Calculated properties

With r2SCAN+rVV10, we obtain for HgAg$_{2}$SiTeSe$_{3}$ (Cm, monoclinic) a lowest energy change on exchanging the positions of two dissimilar atoms of 0.01 eV.